Q: What does r2SCAN ΔSCF on HSE06 geometries give for a C atom (bonded to 1 H at 1.08 Å, 1 C at 1.55 Å and 2 Si at 1.85 to 1.93 Å; 1.2 Å from the defect's centre; 1.5 Å into the 4H-SiC from the interface at the Si face (0001) of 4H-SiC) at a regular C-C bond with added 2 F (charge 0; 0.4 Å into the 4H-SiC from the interface at the Si face (0001) of 4H-SiC) in a stack of SiO2 on the polar planes of SiC (4H polytype, model 4) (remark: atoms' shifts narrowly missed their lab check; one small model of the interface; a bond of the stack has broken; the named bond stays whole, and another breaks)?
A: The C 1s core-level shift relative to the same atom in the defect-free structure is -0.26 eV.

Q: What does HSE06 ΔSCF on r2SCAN+rVV10 geometries give for a C atom (bonded to 3 H, and to Hf of the surface) of intact adsorbed InMe3 on fluorinated m-HfO2(-111) slab with 18.3 F atoms per nm² of surface (surface coverage 0.76 nm⁻²) (remark: not checked against measurements; the surface is metastable, as it has a lower form; partly dissociated, with a bond stretched by over 18%; at best metastable, as a reacted form is lower; a bond of the surface opens)?
A: The ΔEB(C 1s) relative to gas-phase TMIn (C bound to 3 H and In) is 0.68 eV.

Task: estimate the PBEsol ΔSCF on r2SCAN+rVV10 geometries result for a C atom (in C4H10AlO; bonded to 3 H and Al) of the adsorbed product of the step O-H* + AlMe2(OiPr) → O-AlMe(OiPr)* + CH4 on Ge(100)-(2×1), with one OH and one H on each dimer, and every OH on the same side of the row (coverage 0.78 per nm²) (remark: not checked against measurements; the product may have lower forms).
Answer: shift in C 1s binding energy from that of C bonded to 3 H and Al in dimethylaluminum isopropoxide (DMAI) vapor -1.48 eV

Q: What does r2SCAN ΔSCF on r2SCAN+rVV10 geometries give for a C atom (in C2H5Al; bonded to 3 H and C) of reacted AlEt3 (split into C2H5Al (on Pd) and 2 × C2H5 (on Pd)) on bare Pd(111) surface (surface coverage 0.95 nm⁻²) (remark: not checked against measurements; other products may be lower; a charge-transfer final state, so the main line may lie higher)?
A: The core-level C 1s binding-energy shift (relative to C bonded to 3 H and C in gaseous AlEt3, after adding the adsorbate-free surface's work function) is -0.54 eV and the final-state (screening) part of the C 1s shift (relative to C bonded to 3 H and C in gaseous AlEt3, after adding the adsorbate-free surface's work function) is -1.66 eV.

Task: estimate the PBEsol ΔSCF on r2SCAN+rVV10 geometries result for a C atom (bonded to 2 H, O and C) of intact adsorbed BuOH on hydroxylated (-111) face of monoclinic-phase ZrO2 bearing 4.5 bridging OH groups per square nanometer (surface coverage 0.75 nm⁻²) (remark: not checked against measurements; a bond of the surface opens).
Answer: core-level C 1s binding-energy shift (relative to C bonded to 2 H, O and C in gaseous BuOH) -1.05 eV

Q: What does RPBE ΔSCF on r2SCAN+rVV10 geometries give for a C atom (bonded to 3 H and C; one of 2 alike) of intact adsorbed HNEt2 on bare Ir(111) (coverage 0.98 per nm²) (remark: not checked against measurements)?
A: The core-level C 1s binding-energy shift (relative to C bonded to 3 H and C in gaseous HNEt2, after adding the adsorbate-free surface's work function) is -0.64 eV.

Q: What does HSE06 ΔSCF on r2SCAN+rVV10 geometries give for a C atom (in CHO2; bonded to H and 2 O) of reacted HCOOH (split into CHO2 (on Ga) and H (on N)) on clean GaN(10-10) (surface coverage 1.01 nm⁻²) (remark: not checked against measurements; other products may be lower; less sure, as electrons probably drifted into a level that the hole pulls down)?
A: The ΔBE(C 1s) vs. C bonded to H and 2 O in HCOOH(g) is -1.98 eV.

Q: What does PBEsol ΔSCF on r2SCAN+rVV10 geometries give for a C atom (bonded to 3 H and C; one of 4 alike) of intact adsorbed Hf(NEtMe)4 on pristine C54 TiSi2(001) (surface coverage 0.64 nm⁻²) (remark: not checked against measurements; the thin slab distorts; the surface is metastable, as it has a lower form; the hole is probably overscreened in this small cell)?
A: The core-level C 1s binding-energy shift (relative to C bonded to 3 H and C in gaseous Hf(NEtMe)4, after adding the adsorbate-free surface's work function) is -0.76 eV.

Task: estimate the CCSD(T) with a fixed core hole on r2SCAN+rVV10 geometries result for a C atom (bonded to 3 H and N; one of 3 alike) of gaseous trimethylamine (NMe3) (single molecule in vacuum).
Answer: ΔBE(C 1s) vs. gas-phase CH4 (reference C bonded to 4 H) 0.47 eV

Q: What does RPBE ΔSCF on r2SCAN+rVV10 geometries give for a C atom (bonded to 3 H and C) of intact adsorbed BuSH on bare W(110) surface (surface coverage 0.88 nm⁻²) (remark: not checked against measurements; at best metastable, as a reacted form is lower; the hole is probably overscreened in this small cell)?
A: The core-level C 1s binding-energy shift (relative to C bonded to 3 H and C in gaseous BuSH, after adding the adsorbate-free surface's work function) is -0.91 eV.

Q: What does PBEsol ΔSCF on r2SCAN+rVV10 geometries give for a C atom (in CH3Al; bonded to 3 H and Al, and to Ti of the surface) of the adsorbed product of the step AlMe2* → AlMe* + Me* (earlier: AlMe3 monomer dissociates at its bond to Me) on bare TiN(100) (coverage 0.86 per nm²) (remark: not checked against measurements; the program warned about the relaxation's electronic state; the product may have lower forms)?
A: The vacuum-referenced C 1s BE shift (adsorbate-free substrate's work function added) from the vapor-phase AlMe3 value for C with bonds to 3 H and Al is -2.65 eV.

Q: What does HSE06 ΔSCF on r2SCAN+rVV10 geometries give for a C atom (in C4H12NO3Si; bonded to H, N, O and C) of the adsorbed product of the step O-SiH2(NEt2)* + O3 → O-SiH2(NEtCHMe-OOOH)* (earlier: SiH2(NEt2)2 binds at O-H and loses NEt2 as HNEt2) on α-cristobalite SiO2(101) surface with 4.9 single silanol groups per nm² (surface coverage 0.61 nm⁻²) (remark: not checked against measurements; the product may have lower forms)?
A: The ΔEB C 1s (ref. C bonded to 2 H, N and C in gaseous BDEAS) is 2.02 eV.

Q: What does all-electron r2SCAN ΔSCF on r2SCAN+rVV10 geometries give for a C atom (bonded to H and 3 F) of gaseous trifluoromethane (CHF3) (single molecule in vacuum)?
A: The ΔBE(C 1s) vs. gas-phase CH4 (reference C bonded to 4 H) is 8.12 eV.

Task: estimate the r2SCAN ΔSCF on r2SCAN+rVV10 geometries result for a C atom (bonded to 2 H and 2 C; C-C 1.53 to 1.54 Å) of intact adsorbed BuPO3H2 on amorphous Al2O3 with 7.2 OH per nm² (coverage 0.45 per nm²) (remark: not checked against measurements; one small patch, and a learned potential made the glass; the surface is metastable, as it has a lower form).
Answer: core-level C 1s binding-energy shift (relative to C bonded to 2 H and 2 C in gaseous BuPO3H2, 1.52 and 1.53 Å from its heavy neighbours) -0.22 eV, initial-state part of the C 1s shift (relative to C bonded to 2 H and 2 C in gaseous BuPO3H2, 1.52 and 1.53 Å from its heavy neighbours) 0.49 eV and final-state (screening) part of the C 1s shift (relative to C bonded to 2 H and 2 C in gaseous BuPO3H2, 1.52 and 1.53 Å from its heavy neighbours) -0.71 eV

Q: What does PBEsol ΔSCF on r2SCAN+rVV10 geometries give for a C atom (in C2H6InO; bonded to 3 H and O) of the adsorbed product of the step O-InMe2* + H2O2 → O-InMe(OMe)* + H2O (earlier: InMe3 binds at O-H and loses Me as CH4) on surface-hydroxylated bixbyite-structured In2O3(111) bearing 3.4 bridge-bonded OH per nm² (surface coverage 0.56 nm⁻²) (remark: not checked against measurements; the product may have lower forms)?
A: The ΔEB(C 1s) relative to gas-phase TMIn (C bound to 3 H and In) is 0.96 eV.

Task: estimate the PBEsol ΔSCF on r2SCAN+rVV10 geometries result for a C atom (in CH3Al; bonded to 3 H and Al) of the adsorbed product of the step AlMe2* → AlMe* + Me* (earlier: AlMe3 monomer dissociates at its bond to Me) on bare w-ZnO(10-10) (surface coverage 0.75 nm⁻²) (remark: not checked against measurements; the product may have lower forms).
Answer: C 1s binding energy shift relative to C bonded to 3 H and Al in gas-phase trimethylaluminum -0.62 eV

Task: estimate the HSE06 ΔSCF on r2SCAN geometries result for the Hf_{Al}–C_{N} complex in w-aluminum nitride (charge 0, atom: C with 3 Al at 1.92 Å and 1 Hf at 2.03 Å, part of the defect) (remark: such values missed their lab check).
Answer: C 1s core-level binding energy shift relative to substitutional C on the N site in charge state -1 0.99 eV

Task: estimate the HSE06 ΔSCF on r2SCAN+rVV10 geometries result for a C atom (in C5H7CuO2; bonded to H and 2 C) of the adsorbed product of the step Si-H* + Cu(acac)2 → Si-Cu(acac)* + Hacac on Si(100)-(2×1):H with H–Si–Si–H dimers (surface coverage 0.85 nm⁻²) (remark: not checked against measurements; the product may have lower forms).
Answer: ΔBE(C 1s) vs. gas-phase CH4 (reference C bonded to 4 H) -2.32 eV

Q: What does PBEsol ΔSCF on r2SCAN+rVV10 geometries give for a C atom (in C8H13Pt; bonded to 3 H and C) of the adsorbed product of the step Pt(MeCp)Me3 → Pt(MeCp)Me2* + Me* on bare Rh(111) surface (surface coverage 1.01 nm⁻²) (remark: not checked against measurements; the product may have lower forms)?
A: The core-level C 1s binding-energy shift (relative to C bonded to 3 H and C in gaseous Pt(MeCp)Me3, after adding the adsorbate-free surface's work function) is -1.16 eV.

Q: What does PBEsol ΔSCF on r2SCAN+rVV10 geometries give for a C atom (bonded to H and 2 C, and to Ta of the surface) of intact adsorbed Pt(MeCp)Me3 on structurally distorted (100)-oriented cubic TaN with a bare surface (surface coverage 0.65 nm⁻²) (remark: not checked against measurements; the thin slab distorts; the surface is metastable, as it has a lower form; partly dissociated, with a bond stretched by over 18%; the slab is probably too thin, so it may be 0.4 eV off)?
A: The core-level C 1s binding-energy shift (relative to C bonded to H, 2 C and Pt in gaseous Pt(MeCp)Me3, 1.41, 1.43 and 2.33 Å from its heavy neighbours, after adding the adsorbate-free surface's work function) is -2.70 eV.

Q: What does PBEsol ΔSCF on r2SCAN+rVV10 geometries give for a C atom (in CH3; bonded to 3 H, and to Si of the surface) of reacted Pt(MeCp)Me3 (split into C2H6Pt (on Ni and Si), C6H7 (on Ni and Si) and CH3 (on Si)) on bare NiSi(010), in the setting Pnma, whose b is the shortest axis (coverage 0.89 per nm²) (remark: not checked against measurements; the thin slab distorts; the surface is metastable, as it has a lower form; other products may be lower)?
A: The C 1s BE shift (adsorbate-free surface WF added, ref. C bonded to 3 H and Pt in MeCpPtMe3 gas) is -0.99 eV.

Task: estimate the HSE06 ΔSCF on r2SCAN+rVV10 geometries result for a C atom (bonded to 3 H and Ga; C-Ga 1.99 Å) of intact adsorbed GaMe3 on β-Si3N4(10-10) (4.5 NH2/nm², 4.5 NH/nm²) (surface coverage 0.76 nm⁻²) (remark: not checked against measurements).
Answer: ΔEB(C 1s) relative to gas-phase TMGa (C bound to 3 H and Ga) -2.03 eV

Task: estimate the PBEsol ΔSCF on r2SCAN+rVV10 geometries result for a C atom (in C2H5Zn; bonded to 2 H, C and Zn) of the adsorbed product of the step ZnEt2 → ZnEt* + Et* on bare rutile TiO2(110) (coverage 0.87 per nm²) (remark: not checked against measurements; the product may have lower forms).
Answer: core-level C 1s binding-energy shift relative to C bonded to 2 H, C and Zn in gaseous ZnEt2 -0.06 eV

Q: What does RPBE ΔSCF on r2SCAN+rVV10 geometries give for a C atom (bonded to 3 H and Pt) of intact adsorbed Pt(MeCp)Me3 on bare Mo(110) (coverage 0.89 per nm²) (remark: not checked against measurements; partly dissociated, with a bond stretched by over 18%)?
A: The C 1s BE shift (adsorbate-free surface WF added, ref. C bonded to 3 H and Pt in MeCpPtMe3 gas) is -1.18 eV.